rutile (titanium dioxide) by TASK → calculated smallest vertical gap minus fundamental gap at the TASK level 0.00 eV